Simulation summary

compound  symmetry  system  functional  γ_surf [J m-2]
D019 Ti3In  P63/mmc  (20-21) surface  DFT (PBEsol)  1.90